Computed values

Crystal	Space group	System	Functional	Remark	Result
TiN(111) surface with a full O monolayer at bulk-continuation N sites, one in three O present as O-H	-	reaction O-H* + Ru(tmm)(CO)3 → O-Ru(CO)3(tmm·H)* (Ru(tmm)(CO)3 = tricarbonyl(trimethylenemethane)ruthenium) at a full inhibitor layer of trimethoxy(propyl)silane (bound by Si(nPr)(OMe)3 + H* → SiC5H13O2* + CH4O; 1.8 per nm²), 1.62 nm² cell	r2SCAN+rVV10	not checked against measurements; from a constrained structure, not a true saddle	transition-state energy (relative to the separated reactants) 1.08 eV; activation barrier (from the adsorbed state) 1.72 eV; shift of the transition-state energy by the inhibitor (inhibited less uninhibited surface, each at its best site) 0.23 eV
isolated F⁰–Ge⁰ atom pair	-	lowest electronic state found	scalar-relativistic r2SCAN	-	highest occupied orbital energy (1 Å apart) -2.93 eV; highest occupied orbital energy (1.1 Å apart) -3.01 eV; highest occupied orbital energy (1.2 Å apart) -3.16 eV; highest occupied orbital energy (1.3 Å apart) -3.34 eV; highest occupied orbital energy (1.4 Å apart) -3.55 eV; highest occupied orbital energy (1.5 Å apart) -3.77 eV
aqueous Si-Sn scission with F⁻ as the etching species (SiF3-SnH3 cluster for SiGeSn)	-	3 further explicit waters, etchant at 1 mol/L, associative path	ωB97M-V/C-PCM//B3LYP-D4	this method missed its lab check	Gibbs energy of the first intermediate relative to the separated reactants (adduct, 25 °C) -29.6 kJ/mol; Gibbs energy of the second transition state relative to the separated reactants (Si-O forms, 25 °C) -20.8 kJ/mol; Gibbs energy of the second intermediate relative to the separated reactants (adduct, 25 °C) -31.1 kJ/mol; Gibbs energy of the third transition state relative to the separated reactants (Si-Sn breaks, 25 °C) -19.6 kJ/mol; Gibbs energy of the third intermediate relative to the separated reactants (with the bond broken and a new group on the center, 25 °C) -37.1 kJ/mol; Gibbs energy of the fourth transition state relative to the separated reactants (2 H transfers, 25 °C) -29.3 kJ/mol
Si2Cl6 adsorbed on Si-terminated HfSi(210) (axes b < c < a)	-	-	rev-vdW-DF2	this method missed its lab check on binding energies; a pose with a barely broken bond is lower; some starts fell apart, so it may be short-lived	harmonic free energy of adsorption at 10 Pa (200 °C) -0.24 eV; harmonic free energy of adsorption at 10 Pa (300 °C) 0.03 eV; harmonic free energy of adsorption at 10 Pa (400 °C) 0.30 eV
AlN (wurtzite), Mg content 16.7% and Ta content 8.33% of cation sites	-	(0001) film at +1% biaxial strain, one quasi-random Al36Mg8Ta4N48 cell, uniform polarization reversal through the layered hexagonal structure	HSE06 on r2SCAN+rVV10 geometries	not checked against measurements	switching barrier 248.4 meV per formula unit
(112) TB in monoclinic HfO2	-	-	DFT (r2SCAN)	a lower structure may exist	shortest Hf-Hf distance 3.07 Å; shortest Hf-O distance 1.88 Å; shortest O-O distance 2.48 Å
gaseous V(NEtMe)2⁻	-	quintet, anion of: bis(ethylmethylamido)vanadium	ωB97X-D3(BJ)	-	Hirshfeld charge on the V atom -0.12 e; Hirshfeld charge on each ethylmethylamido ligand -0.44 e; Hirshfeld spin population on the V atom 3.69; Hirshfeld spin population on each ethylmethylamido ligand 0.15
substrate-free alpha-Ga2O3 film (R-3c corundum) with (0001) orientation and 8 layers of cations	-	indexed on a 5.0 × 5.0 × 13.4 Å cell, bare	LDA on r2SCAN+rVV10 geometries	not checked against measurements	surface energy (mean of both faces) 1.3 J/m²; energy relative to the bulk β (C2/m) phase 211.1 meV per cation; energy of the crystal that it was cut from relative to the bulk β (C2/m) phase -6.1 meV per cation; magnitude of the difference between its faces' vacuum levels 0.00 eV
La-doped, O-deficient anatase TiO2 (4 La_Ti + 2 V_O in 8 f.u.)	-	lowest arrangement found, stress-free, space group P21/c, the ideal anatase cell's axes a ≤ b	DFT (PBEsol)	not checked against measurements; the anatase cell is probably only metastable; the anatase cell is partly reconstructed	lattice constant a 3.740 Å; lattice constant b 4.037 Å; lattice constant c 11.743 Å; volume per formula unit 43.90 Å³; largest deviation of a cell angle from 90° 7.8 degrees
amorphous phase of In-Ga-Zn-O with 2:1:1 cation stoichiometry	-	Ga atom (neighbours O at 1.83, 1.88 and 1.89 Å; H at 1.71 Å; nearest metal Zn at 2.63 Å; 1.71 Å from the defect) at an O vacancy holding two H (charge +2; as one H on metal and a hydroxyl; the missing O was bonded to 1 In, 1 Ga and 1 Zn; nearest metals Ga at 1.8 Å, Zn at 2.1 Å, In at 2.1 Å, Ga at 3.0 Å and Zn at 3.6 Å)	DFT (r2SCAN)	not checked against measurements; a learned potential made the glass; includes a lasting rearrangement of the glass; without the cell's charged background, about 0.2 eV higher per unit of positive charge; with the core hole its sign may differ	initial-state Ga 1s binding-energy shift (relative to its element's mean in the defect-free film) 0.66 eV; initial-state Ga 1s binding-energy shift (relative to the same atom without the defect) 0.49 eV
polar orthorhombic (Pca21) Hf0.5Zr0.5O2 with Ba on 3.12% of the cation sites and compensating vacancies on 1.56% of the O sites	-	(111) film at -3% biaxial strain, one quasi-random Zr16Hf15BaO63 cell	DFT (r2SCAN)	not checked against measurements	lattice constant a 5.216 Å; lattice constant b 5.005 Å; lattice constant c 5.054 Å
gaseous SnCl(OMe)	-	name: chloro(methoxo)tin	binary-encounter-Bethe (BEB) theory on Hartree-Fock orbitals with an ωB97M-V threshold	not checked against measurements	peak total electron-impact ionization cross section 11.2 Å²; electron energy at the peak of the ionization cross section 70 eV
amorphous SiO2	-	one He atom	r2SCAN+rVV10	a learned potential made the glass	solution energy at the lowest site (from the free gas, negative if bound, median over 5 cells) -0.04 eV; solution energy at the lowest site with zero-point energy (from the free gas, negative if bound, median over 5 cells) -0.03 eV
elementary step acacH* → acac* + H* on the (111) surface of platinum	-	Hacac: acetylacetone (enol), acac: acetylacetonate	harmonic transition-state theory on rev-vdW-DF2	this method missed its lab check on barriers	log10 of the forward rate constant in s⁻¹ (200 °C) 8.9; log10 of the forward rate constant in s⁻¹ (300 °C) 9.9; log10 of the forward rate constant in s⁻¹ (400 °C) 10.6; log10 of the backward rate constant in s⁻¹ (300 °C, per site at unit coverages) 10.9; log10 of the reaction probability per collision from the gas (300 °C) 0.0
an extra Si atom in amorphous Ti37Al27C36	-	relaxed from the largest voids, mean over sites	PBEsol on r2SCAN geometries	the same calculation in r2SCAN missed its lab check; a learned potential made the glass; single hops understate the barrier to diffusion	barrier of the easiest single hop 1.30 eV; solution energy at the easiest hop's saddle (against bulk Si) 1.18 eV
gas-phase dissociation Ag(CNMe)⁺ → Ag + CNMe⁺	-	CNMe: methyl isocyanide	ωB97M-V//ωB97X-D3(BJ)	not checked against measurements	dissociation energy at 0 K 6.43 eV
zinc-blende GaAs	F-43m	Ta_Ga	r2SCAN with HSE06 band edges	spin-orbit coupling matters here, and is left out; less sure for a partly filled d or f shell	transition level above valence band (+1/0) 0.54 eV; transition level below conduction band (+1/0) 0.82 eV
clean cobalt (0001) surface	-	butanal adsorbed, 0.84 nm² cell	rev-vdW-DF2//r2SCAN+rVV10	this method missed its lab check on desorption	molecular adsorption energy (negative if bound) -1.03 eV
a-InZnO (In:Zn = 2:1)	-	Zn atom (bonded to 5 O; 3.97 Å from the defect) at an O vacancy (charge 0; the missing O was bonded to 3 In; nearest metals In at 1.6 Å, In at 2.0 Å, In at 2.3 Å, In at 3.6 Å and In at 3.6 Å)	DFT (r2SCAN)	not checked against measurements; a learned potential made the glass; it may ionize in a larger cell; with the core hole its sign may differ	initial-state Zn 1s binding-energy shift (relative to its element's mean in the defect-free film) -0.45 eV; initial-state Zn 1s binding-energy shift (relative to the same atom without the defect) 0.05 eV
H-terminated Si(100)-(2×1) (one H per dimer atom)	-	one impact of a neutral 25 eV Ar atom, incident along the normal, on a line that passes 1.92 Å from Si 1.2 Å below the top and 0.14 Å from Si 2.5 Å below the top, slab at 0 K, depths below the host's highest atom, negative above it	r2SCAN molecular dynamics	the slab is thin for this impact; one trajectory, not a mean	depth of the projectile (at 1.2 fs) -2.72 Å; depth of the projectile (at 7.1 fs) -2.07 Å; depth of the projectile (at 13 fs) -1.42 Å; depth of the projectile (at 19 fs) -0.77 Å; depth of the projectile (at 25.1 fs) -0.12 Å; depth of the projectile (at 31.7 fs) 0.52 Å
hexagonal Al5W	P6322	V_W	PBEsol + dilute-defect thermodynamics	the same calculation in r2SCAN missed its lab check on diffusion in compounds	effective (Arrhenius) formation energy at 300 °C (stoichiometric crystal) 2.10 eV; effective (Arrhenius) formation energy at 300 °C (0.2 at.% excess Al) 0.87 eV; effective (Arrhenius) formation energy at 300 °C (0.2 at.% excess W) 3.38 eV
entrance-channel complex for gas-phase formation of Nb(SiCl3)Cl4 from NbCl5 and SiCl2 by insertion	-	singlet	ωB97X-D3(BJ)	-	entropy at 298 K and 1 bar relative to the separated reactants -165.4 J/(mol K); Nb-Cl distance (additional bond between the two reactants) 2.54 Å; Nb-Cl Mayer bond order (additional bond between the two reactants) 0.61; total Hirshfeld charge on the first reactant's atoms 0.07 e
4H-SiC	-	Mg_C, 4H polytype, quasi-cubic (k) C site, neutral, Mg relaxed off the site, like an interstitial beside a vacancy	r2SCAN + T-matrix	not checked against measurements	resonant phonon-scattering frequency 5.8 THz
non-crystalline Al2O3 with 7.2 surface OH groups per square nanometer	-	tetrakis(dimethylamido)hafnium adsorbed on a full inhibitor layer of butylphosphonic acid (bound by BuPO3H2 + OH* → PC4H10O3* + H2O; 5.4 per nm²), less one molecule per cell,, 1.11 nm² cell	optB88-vdW//r2SCAN+rVV10	not checked against measurements; one patch of a glass that a learned potential made; the reference layer relaxed to a lower form; the slab has a lower form	molecular adsorption energy (negative if bound) -1.23 eV
a-GaZnO (Ga:Zn = 2:1)	-	O atom (bonded to 3 Ga; 3.03 Å from the defect) at an O vacancy (charge +2; the missing O was bonded to 2 Ga and 2 Zn; nearest metals Ga at 1.8 Å, Zn at 2.3 Å, Zn at 2.6 Å, Ga at 2.6 Å and Zn at 3.0 Å)	HSE06 on r2SCAN geometries	such values missed their lab check; a learned potential made the glass; includes a lasting rearrangement of the glass	quadrupole coupling C_Q of ¹⁷O 6.14 MHz
anation of [ScF4(H2O)2]⁻ by F⁻ to [ScF5(H2O)]²⁻ in aqueous media (leaving group H2O)	-	-	PBE0-D3(BJ)/SMD//B3LYP-D4 with no outer waters	the same calculation in ωB97M-V/SMD missed its lab check; the method's mean absolute error on like measurements is 8.8 log units	log10 of the binding constant at 25 °C 10.2
SeCl2 + O channel of gas-phase SeOCl2 dissociation	-	-	PBE0-D3(BJ)//ωB97X-D3(BJ)	not checked against measurements	bond dissociation energy at 0 K 3.65 eV
trivalent silicon defect bonded to three Si atoms near the interface of HfO2/SiO2 on Si(001)	-	0.6 Å into the Si from interface 1, the upper (001) face of Si against SiO2	hybrid DFT (HSE06)	one site in one model	net spin moment (charge state +1) 0.00 μB; length of the Si atom's shortest bond, to Si (charge state +1) 2.301 Å; intrinsic atomic orbital (IAO) charge of the Si atom (charge state +1) 0.18 e
amorphous Si2N2O with 1.7 NH2, 3.4 OH and 3.4 NH per nm²	-	surface Si atom (bonded to 4 N; 3.4 Å below the surface's top heavy atom)	r2SCAN on r2SCAN+rVV10 geometries	one small patch, and a learned potential made the glass; the surface is metastable, as it has a lower form	Bader charge of Si (ground state) 3.07 e; Bader charge of Si (with the core hole, counting its charge) 2.95 e
cubic Ir	Fm-3m	freestanding NW (wire axis ∥ [110], D = 1.69 nm), 43 atoms per repeat, 300 K, current along the wire	DFT (r2SCAN)	not checked against measurements; the k-mesh may miscount a channel	ballistic conductance (Fermi level shifted by -0.2 eV) 47.4 G₀; ballistic conductance (Fermi level shifted by -0.1 eV) 43.6 G₀; ballistic conductance (Fermi level shifted by +0.1 eV) 44.4 G₀; ballistic conductance (Fermi level shifted by +0.2 eV) 41.1 G₀
isolated O⁰–Ti⁰ atom pair	-	lowest electronic state found, spin-unrestricted	scalar-relativistic r2SCAN	-	expectation value of S² (0.4 Å apart) 0.00; expectation value of S² (0.45 Å apart) 2.00; expectation value of S² (0.5 Å apart) 2.00; expectation value of S² (0.6 Å apart) 6.00; expectation value of S² (0.7 Å apart) 2.00; expectation value of S² (0.8 Å apart) 2.00
bare TaN(100) in the cubic structure following oxygen adsorption, 2.6 × 10¹⁴ cm⁻² O added	-	0.77 nm² cell	r2SCAN+rVV10	a rebuilt layer, which a real surface needn't reach; from a provisional projection; r2SCAN+rVV10's magnetism here may be an artefact; the starting surface has a lower form	mean O-Ta ICOHP (added O bonded to 1 Ta) -12.72 eV; mean O-Ta bond order ICOBI (added O bonded to 1 Ta) 2.03